DFT results

DFT (LDA) gives monoclinic InSH in Pm (+2% strain along [001], no Poisson relaxation) a hole mass (harmonic mean over directions) of 2.375 m_e.
optPBE-vdW predicts that tetragonal LaVS$_4$ in I4$_1$/a has a hole mass (harmonic mean over directions) of 1.542 m_e, a shear modulus (Hill average) of 16.34 GPa, a Young's modulus (Hill average) of 44.98 GPa, an elastic constant C11 of 86.37 GPa and an elastic constant C12 of 49.53 GPa.
vdW-DF3-opt1 predicts that triclinic C$_6$H$_{16}$O$_4$P$_2$ in P$\bar{1}$ (remark: doubtful) has a hole mass (harmonic mean over directions) of 1.585 m_e.
DFT-PBEsol gives MgCu2TiTe4 in I-42m (remark: doubtful) a hole mass (harmonic mean over directions) of 0.553 m_e.
DFT (r2SCAN) gives MgCu2SiS4 in Pmn21 (+1.5% biaxial strain in the (100) plane, other dimensions held) a hole mass (harmonic mean over directions) of 0.952 m_e, an energy relative to the unstrained cell of 4.100 meV/atom and a mean in-plane stress, positive in tension of 2.509 GPa.
DFT-PBEsol predicts that high-pressure orthorhombic iron tetraphosphide (remark: doubtful) has a hole mass (harmonic mean over directions) of 0.604 m_e.
DFT-PBEsol predicts that hexagonal RbY$_2$TlSe$_4$ in P$\bar{6}$m2 has a hole mass (harmonic mean over directions) of 0.598 m_e, a shear modulus (Hill average) of 23.89 GPa, a Young's modulus (Hill average) of 60.16 GPa, an elastic constant C11 of 71.98 GPa and an elastic constant C12 of 25.79 GPa.
r2SCAN+D3(BJ) predicts that triclinic C$_{10}$H$_4$N$_2$S$_2$ in P$\bar{1}$ has a hole mass (harmonic mean over directions) of 1.798 m_e.
SCAN+rVV10 predicts that monoclinic C$_2$N$_4$O$_4$S$_3$ in C2/c has a hole mass (harmonic mean over directions) of 3.430 m_e.
GLLB-SC gives rhombohedral COSe in R3m (ε$_{biax}$ = +3% in the (10$\bar{1}$0) plane) (remark: doubtful) a hole mass (harmonic mean over directions) of 2.959 m_e.
r2SCAN+D4 predicts that monoclinic C$_6$H$_8$N$_2$O$_2$ in P2$_1$/c (ε$_{biax}$ = -1.2% in the (001) plane) has a hole mass (harmonic mean over directions) of 2.813 m_e.
hybrid DFT (HSE06) predicts that rhombohedral ZnMn$_2$SnO$_6$ in R3 (ferromagnetically ordered) has a hole mass (harmonic mean over directions) of 0.764 m_e and a largest spin moment on one atom of 4.438 μB.
DFT (LDA) predicts that monoclinic Al$_2$TeS$_4$ in C2/m (+3% [010]/[100] shear strain) has a hole mass (harmonic mean over directions) of 0.995 m_e.
r2SCAN+D4 gives monoclinic CH$_7$N$_7$O$_4$ in Pc (ε$_{biax}$ = -1% in the (001) plane) (remark: doubtful) a hole mass (harmonic mean over directions) of 4.423 m_e.
DFT (r2SCAN) gives tetragonal HoSb$_2$O$_4$I in P4/mmm a hole mass (harmonic mean over directions) of 0.530 m_e and a largest spin moment on one atom of 3.886 μB.
DFT-PBEsol predicts that rhombohedral Na$_2$HgMnCl$_6$ in R3 (remark: doubtful) has a hole mass (harmonic mean over directions) of 1.200 m_e.
PBEsol+SOC predicts that triclinic C$_{14}$H$_{20}$MnN$_2$S$_{10}$ in P$\bar{1}$ (remark: doubtful) has a hole mass (harmonic mean over directions) of 3.430 m_e.
DFT-PBEsol predicts that monoclinic Al$_2$B$_2$PAs$_3$ in Cm has a hole mass (harmonic mean over directions) of 0.285 m_e.
PBEsol+D3(BJ) gives triclinic C$_{10}$H$_6$Cl$_2$N$_2$S$_2$ in P$\bar{1}$ (remark: doubtful) a hole mass (harmonic mean over directions) of 4.767 m_e.
r2SCAN+D3(BJ) gives fcc argon in Fm$\bar{3}$m (at 1.5 GPa) (remark: doubtful) a hole mass (harmonic mean over directions) of 1.938 m_e.
DFT (LDA) gives perfluoromethane phase II (at 0.5 GPa) (remark: doubtful) a hole mass (harmonic mean over directions) of 6.793 m_e.
DFT-PBEsol predicts that monoclinic Tl$_5$Br$_4$I in C2/m (ε$_{biax}$ = -1.5% in the (001) plane) has a hole mass (harmonic mean over directions) of 0.340 m_e, an energy relative to the unstrained cell of 1.286 meV/atom and a mean in-plane stress, positive in tension of -0.363 GPa.
DFT-PBEsol predicts that rhombohedral lanthanum aluminum oxide in R$\bar{3}$c (+1.5% [0001]/[11$\bar{2}$0] shear strain) has a hole mass (harmonic mean over directions) of 1.521 m_e, a median energy of the optical transitions of 8.836 eV, an energy relative to the unstrained cell of 0.843 meV/atom and a shear stress of 1.742 GPa.
DFT (r2SCAN) predicts that hexagonal MgHg$_4$S$_5$ in P6$_3$mc (remark: doubtful: the gap is so narrow that the bands may be inverted) has a hole mass (harmonic mean over directions) of 0.222 m_e.